r2SCAN+rVV10 run on ordered PbSe0.5S0.5 (R-3m) finished: bulk modulus K = 57 GPa
r²SCAN run on CaCuAl4As2 (R-3m) finished: bulk modulus K = 68 GPa
r²SCAN run on DyTaO4 (P2/c) finished: bulk modulus K = 165 GPa
r²SCAN run on Ba4AlVO8 (Pc) finished: bulk modulus K = 67 GPa
r2SCAN+U run on CuSeO3 (Pnma) finished: bulk modulus K = 11 GPa
r²SCAN run on Ag3GaAl5 (P3m1) finished: bulk modulus K = 95 GPa
PBEsol run on Ni3As (I4/mmm) finished: bulk modulus K = 206 GPa
r2SCAN+rVV10 run on SbOF (P2_1/c) finished: bulk modulus K = 32 GPa
r²SCAN run on Cs3Al3OSe4S (P-1) finished: bulk modulus K = 15 GPa
r²SCAN run on AgCr(SeO3)2 (R-3) finished: bulk modulus K = 79 GPa
r²SCAN run on Hf3P4 (I-43d) finished: bulk modulus K = 140 GPa
r²SCAN run on Cu2CdSnSe2S2 (C2) finished: bulk modulus K = 66 GPa
r2SCAN+rVV10 run on In2MoN4 (Fd-3m) finished: bulk modulus K = 202 GPa
r²SCAN run on Ta3CuAl2C (Fd-3m) finished: bulk modulus K = 207 GPa
r2SCAN+D4 run on Bi4As4O11S (Pc) finished: bulk modulus K = 34 GPa
r²SCAN run on InNb3S6 (P-62m) finished: bulk modulus K = 54 GPa
r2SCAN+U run on Cd2NiMnO4 (P2/c) finished: bulk modulus K = 164 GPa
r²SCAN run on GdLu3O6 (Ibca) finished: bulk modulus K = 157 GPa
r²SCAN run on ordered Cd0.5Zn0.5Sb2 (P2_12_12_1) finished: bulk modulus K = 41 GPa
r²SCAN run on Li3Ga3Ge (P-4m2) finished: bulk modulus K = 52 GPa
r²SCAN run on BeCo2S4 (Fd-3m) finished: bulk modulus K = 122 GPa
r²SCAN run on CaRe4B4 (P4_2/n) finished: bulk modulus K = 258 GPa
r²SCAN run on LiLaYAuO6 (P2_1) finished: bulk modulus K = 119 GPa
r2SCAN+U run on orthorhombic CaMoO3 finished: bulk modulus K = 178 GPa